According to r²SCAN+rVV10, C16H14O10 (P-1) has a splitting of the top two valence bands of 0.31 eV.